Calculated properties

Formula	Symmetry	System	Theory	Remark	Result
clean ZrN(100)	-	etch step CCl4(g) → CCl3 (on 2 Zr) + Cl (on 1 Zr), where the CCl3 is held only through its Cl, with no bond from its C to the surface (CCl4 breaking its C-Cl bond), 1.36 nm² slab cell	r2SCAN+rVV10	not checked against measurements; no saddle was found	transition-state energy relative to the initial state of the path 0.00 eV
the gas-phase dissociation Te(SiMe3)⁺ → Te + SiMe3⁺	-	-	ωB97M-V//ωB97X-D3(BJ)	not checked against measurements	fragmentation energy at 0 K 1.09 eV
β-Si3N4	P63/m	Rh on Si's site	G0W0@r2SCAN + r2SCAN relaxation energies	less sure for a partly filled d or f shell; a charge may not be stable; an unsure finite-size correction; the carriers may be the host's own; the host's gap may be too narrow; not converged with the cell's size; not checked against measurements	transition level ε(−4/−5) measured from the VBM 5.95 eV
isolated neutral Nb–Rh diatomic system	-	ΔE = E_pair − ΣE_atom, lowest electronic state identified	scalar-relativistic CCSD(T)	not checked against measurements	potential energy of interaction with the atoms 1 Å apart 181.9 eV; potential energy of interaction with the atoms 1.1 Å apart 108.3 eV; potential energy of interaction with the atoms 1.2 Å apart 64.02 eV; potential energy of interaction with the atoms 1.3 Å apart 36.52 eV; potential energy of interaction with the atoms 1.4 Å apart 19.50 eV; potential energy of interaction with the atoms 1.5 Å apart 9.065 eV
the aqueous conversion of [CoCl(H2O)5]²⁺ (octahedral, singlet) to [CoCl(H2O)5]²⁺ (octahedral, quintet)	-	-	PBE0-D3(BJ)/SMD//B3LYP-D4 with no outer waters	not checked against measurements	standard Gibbs energy change at 25 °C -6.9 kJ/mol
+2 charge state of the peroxide created when holes self-trap in an amorphous InGaZnO4 model cooled at 270 K/ps	-	on atoms within a few Å of an O site at the top of the valence band, originally bonded to Zn at 1.84 Å, Ga at 1.89 Å, Zn at 1.92 Å	HSE06	a learned potential made the glass; not checked against measurements, and a related check on crystals missed; a single hole may be bound too weakly; one site in one model	effective electron–electron correlation energy U -0.09 eV
m-ZrO2(-111) hydroxylated with 4.5 bridging OH nm⁻²	-	tricarbonyl(trimethylenemethane)ruthenium adsorbed on a full inhibitor layer of trimethoxy(propyl)silane (bound by Si(nPr)(OMe)3 + H* → SiC5H13O2* + CH4O; 2.3 per nm²), in-plane cell area 1.33 nm²	ωB97M-V//r2SCAN+rVV10	not checked against measurements; includes a rearrangement of the surface	molecular adsorption energy (negative if bound) -0.56 eV
rocksalt-structured AlN with 16.7% of its cation sites taken by Mg and 8.33% by Ta	-	relaxed lattice parameters and positions (zero stress), one Al36Mg8Ta4N48 SQS, no configurational averaging	r2SCAN+rVV10	-	N effective coordination number 5.8; mean N bond length 2.053 Å
HfSi2	Cmcm	Hf on Si's site paired with one Si vacancy	r2SCAN + transition-state theory with r2SCAN vibrations	this method missed its lab check on diffusion in compounds	log10(D_defect,c / cm² s⁻¹) at 300 °C -13.5
water-solvated [Cu(C2H3O2)(OH)(H2O)3] complex	-	square pyramidal, doublet, ligand bound by 1 carboxyl O; ligand, in any protonation state: acetate	B3LYP-D4/C-PCM with no outer waters	-	Cu–O coordination distance for the bound carboxyl group 1.975 Å; Cu–O(hydroxo) bond length 1.891 Å; shortest Cu–O(water) distance 2.051 Å; longest Cu–O(H2O) bond 2.364 Å
A15 Nb3In	-	r2SCAN-relaxed structure	r2SCAN + SOC	the lattice has imaginary phonons at 295 K in one or more functionals	ballistic conductance per unit area across the (001) plane 0.817 ×10¹⁵ S/m²; ballistic conductance per unit area across the (110) plane 0.858 ×10¹⁵ S/m²; ballistic conductance per unit area across the (111) plane 0.874 ×10¹⁵ S/m²
4L MoSe2 (AbA/BcB/CaC/AbA)	-	sites labeled bottom to top, uppercase for anions, carriers induced equally by top and bottom gates, Fermi-Dirac occupations at 300 K, frozen geometry	r2SCAN+rVV10	not checked against measurements	fraction of holes in layer 3 from the bottom at p = 1×10¹³ cm⁻² 0.45; fraction of holes in layer 4 from the bottom at p = 1×10¹³ cm⁻² 0.20; fraction of holes in layer 1 from the bottom at p = 0.3×10¹³ cm⁻² 0.04; fraction of holes in layer 2 from the bottom at p = 0.3×10¹³ cm⁻² 0.27; fraction of holes in layer 3 from the bottom at p = 0.3×10¹³ cm⁻² 0.49; fraction of holes in layer 4 from the bottom at p = 0.3×10¹³ cm⁻² 0.20
2H-WSe2	-	aluminum interstitial (Al_i)	r2SCAN+rVV10	this charge state isn't settled	Bader charge of the Al atom in charge state +3 2.20 e
amorphous In-Ga-Zn oxide (In:Ga:Zn = 2:1:2)	-	O atom (bonded to 1 In, 1 Ga and 2 Zn; 2.83 Å from the defect) at an O vacancy (charge +2; the missing O was bonded to 2 In, 1 Ga and 1 Zn; nearest metals Ga at 2.1 Å, Zn at 2.4 Å, In at 2.4 Å, In at 2.6 Å and Ga at 3.2 Å)	r2SCAN	not checked against measurements; a learned potential made the glass; without the cell's charged background, about 0.2 eV higher per unit of positive charge; with the core hole its sign may differ	initial-state O 1s core-level binding energy shift relative to the O average in the defect-free film 0.44 eV; defect-induced initial-state shift in the O 1s binding energy of the same atom 0.20 eV
SiCl4 on an initially clean, non-crystalline Al2O3 surface	-	associative (non-dissociative) adsorption at 0.90 nm⁻²	r2SCAN+rVV10	one small patch, and a learned potential made the glass; at best metastable, as a reacted form is lower in r2SCAN+rVV10	d_min(Cl_ads-Al_surf) 2.75 Å; largest Δd(Si-Cl) on adsorption 0.055 Å
Ti substituting for Si at the coincidence interface of Si-terminated CoSi2(111) with Ta-terminated WC-type TaN(0001)	-	one solute atom per 0.86 nm², matched at 7:12 surface cells, rotated by 10.9°, TaN strained by -2.2% and -2.2%	r2SCAN	not checked against measurements; an idealized interface, with no sites tried inside the TaN; the conductor would break within itself first	ΔE_seg (substitutional site in bulk CoSi2 → TaN fracture surface, < 0 if bound) 2.00 eV
water-solvated [Cu(CHN4)(H2O)2] complex	-	T-shaped, singlet, ligand bound by 1 ring N; ligand, in any protonation state: tetrazolate	B3LYP-D4/C-PCM with no outer waters	a structure keeps a stray imaginary mode	maximum harmonic frequency ω_max 3813 cm⁻¹
adsorbed RuF5 on Ru(0001)	-	-	RPBE//rev-vdW-DF2	the same calculation in rev-vdW-DF2 missed its lab check on binding energies	Gibbs adsorption energy within the harmonic approximation at 200 °C and 10 Pa -1.39 eV; Gibbs adsorption energy within the harmonic approximation at 300 °C and 10 Pa -1.10 eV; Gibbs adsorption energy within the harmonic approximation at 400 °C and 10 Pa -0.82 eV
ZnS	P63mc, hexagonal	I3 stacking fault, also called T2, on the (0001) plane	LDA on r2SCAN geometries	not checked against measurements	planar fault energy -18.8 mJ/m²
α-cristobalite SiO2(101) with 4.9 single silanols per nm²	-	etch step (*O)3SiBr + HCl(g) → (*O)3SiCl + HBr(g) (HCl replacing Br), 1.63 nm² cell	HSE06-D3(BJ)//r2SCAN+rVV10	r2SCAN+rVV10 missed its lab check on barriers	activation barrier relative to the adsorbed reactants 2.07 eV; ΔETS vs. isolated reactants 1.60 eV; activation energy of the reverse reaction starting from the adsorbed products 1.95 eV
lone iron atom on a free-standing one-layer 1T-PtSe2 membrane with one missing Se atom in the top face	-	adsorbed from above, 47-atom sheet supercell	HSE06+rVV10 on r2SCAN+rVV10 geometries	-	highest occupied level relative to vacuum on the atom side -5.91 eV; LUMO energy relative to the vacuum level on the atom's side -4.45 eV
bare Cu(111)	-	reaction HfCp2Cl2 → Hf(C5H5)Cl2* + C5H5* (HfCp2Cl2 = dichlorobis(cyclopentadienyl)hafnium), 0.88 nm² cell	rev-vdW-DF2//r2SCAN+rVV10	not checked against measurements	final-state energy with products adsorbed, relative to reactants at infinite separation -0.62 eV
the gas-phase reaction ZnH(NHtBu) → Zn + tBuNH2	-	-	r2SCAN-D4//PBE0-D3(BJ)	not checked against measurements	HTS − H_reactants at 298 K, single step 240.7 kJ/mol
tetragonal (P42/nmc) ZrO2 with Y on 6.25% of the cation sites and compensating vacancies on 1.56% of the O sites	-	clamped to the polar phase's (001) plane at +1% biaxial strain, in its own lowest orientation, one quasi-random Zr30Y2O63 cell	r2SCAN+rVV10	-	volume per cation site 34.67 Å3; mean biaxial stress (tension positive) 5.5 GPa